- PdSiTi (110) surface (F4̄3m, no. 216), 10.3 Å thick film: PET-OMat-S (machine-learned potential) surface energy 1.90 J/m²
- zinc blende aluminium nitride (110) surface, 12.4 Å thick film: r²SCAN surface energy 2.52 J/m²
- hexagonal gallium(III) phosphide (101̄0) surface, 6.7 Å thick film: PBE surface energy 0.62 J/m² [observed: GaP (zinc-blende, F-43m): surface energy = 1.9 J/m² ((110) face)]
- AlAs₃GaIn (112̄0) surface (P3m1, no. 156), 4.1 Å thick film: LDA (remark: doubtful: it includes the strain energy of another functional's geometry) surface energy 0.65 J/m²
- PVZr (100) surface (Pnma, no. 62), 9.8 Å thick film: revPBE (remark: doubtful: it includes the strain energy of another functional's geometry) surface energy 2.27 J/m²
- tetragonal diplatinum silicide (100) surface, 7.9 Å thick film: PBEsol surface energy 1.86 J/m²
- TiAs₂ (titanium diarsenide) (Pnnm, no. 58), (010) facet, 3.3 Å thick film: r²SCAN (remark: doubtful: it includes the strain energy of another functional's geometry) surface energy 0.80 J/m²
- TiO₂ (titania) (P6₂22, no. 180), (101̄1) facet, 3.9 Å thick film: Buckingham (force field) surface energy 0.64 J/m² [observed: TiO2 (rutile, P42/mnm): mean surface energy = 2.2 J/m² (anhydrous surface)]
- Al₃CuNi (112̄0) surface (P3̄m1, no. 164), 6.1 Å thick film: SevenNet-l3i5 (machine-learned potential) surface energy 1.32 J/m²
- L10 PtZn (110) surface, 10.2 Å thick film: LDA (remark: doubtful: it includes the strain energy of another functional's geometry) surface energy 2.36 J/m²
- CdSnO₃ (cadmium metastannate) (C2/m, no. 12), (001) facet, 7.0 Å thick film: SevenNet-l3i5 (machine-learned potential) surface energy 0.84 J/m²
- ScVSi4 (F222), (110) surface, 4.2 Å film: PBE surface energy 1.32 J/m²
- CoRuAl2 (P4/mmm), (110) surface, 6.2 Å film: SevenNet-0 (machine-learned potential) surface energy 2.34 J/m²
- Ba₂N (dibarium nitride) (R3̄m, no. 166), (112̄0) facet, 8.1 Å thick film: PBEsol surface energy 0.51 J/m²
- Y2AlSi2 (Immm), (100) surface, 8.2 Å film: PBE surface energy 1.41 J/m²
- ordered AlP₀.₈As₀.₂ (112̄0) surface (R3m, no. 160), 7.8 Å thick film: PET-OMAD-S+D3(BJ) (machine-learned potential) surface energy 1.23 J/m²
- L10 NiZn (110) surface (P4/mmm, no. 123), 11.5 Å thick film: PBE surface energy 1.57 J/m²
- anatase-type zirconium oxide (100) surface, 8.1 Å thick film: rigid-ion Morse (force field) surface energy 2.04 J/m² [observed: ZrO2 (monoclinic, P21/c): mean surface energy = 2.9 J/m² (surface enthalpy, hydrated surface, averaged over facets, calorimetry on nanoparticles)]
- HfN₄NbZr₂ (112̄0) surface (P6̄m2, no. 187), 6.2 Å thick film: PBE (remark: doubtful: it includes the strain energy of another functional's geometry) surface energy 2.51 J/m²
- AuCu3O2 (R-3m), (0001) surface, 11.6 Å film: optB86b-vdW (remark: doubtful: it includes the strain energy of another functional's geometry) surface energy 0.62 J/m²
- loellingite iron diarsenide (010) surface, 8.8 Å thick film: PBE (remark: doubtful) surface energy 1.30 J/m²
- ordered Mg₀.₅Zn₀.₅O (112̄0) surface (P3m1, no. 156), 4.9 Å thick film: r²SCAN surface energy 1.38 J/m²
- CuAlTe₂ (copper aluminum telluride) (I4̄2d, no. 122), (110) facet, 6.5 Å thick film: PBEsol+D3 (remark: doubtful: it includes the strain energy of another functional's geometry) surface energy 0.52 J/m²
- CdHgSe2 (P3m1), (11-20) surface, 8.7 Å film: revPBE+D3(BJ) (remark: doubtful: it includes the strain energy of another functional's geometry) surface energy 0.42 J/m²
- CdCu₂La₂ (100) surface (Cmmm, no. 65), 4.3 Å thick film: SevenNet-l3i5 (machine-learned potential) surface energy 0.67 J/m²
- AlCo₂Cu₂ (001) surface (I4/mmm, no. 139), 21.9 Å thick film: PBEsol (remark: doubtful: it includes the strain energy of another functional's geometry) surface energy 2.15 J/m²
- CaMg2Sb2 (P-3m1), (10-11) surface, 10.6 Å film: PBE+D3 (remark: doubtful: it includes the strain energy of another functional's geometry) surface energy 0.90 J/m²
- PtCu5 (C2/m), (010) surface, 11.8 Å film: EAM (force field) surface energy 1.94 J/m²
- RuP (Pnma), (100) surface, 8.2 Å film: r²SCAN (remark: doubtful: it includes the strain energy of another functional's geometry) surface energy 2.33 J/m²
- ReRu (101̄0) surface (R3̄m, no. 166), 6.3 Å thick film: LDA (VWN) (remark: doubtful: it includes the strain energy of another functional's geometry) surface energy 3.58 J/m²
- Cu₃Ni (112̄0) surface (R3̄m, no. 166), 7.4 Å thick film: PBE (remark: doubtful: it includes the strain energy of another functional's geometry) surface energy 2.16 J/m²
- CoPt2Al2 (Imm2), (010) surface, 5.6 Å film: PET-OMat-S (machine-learned potential) surface energy 1.70 J/m²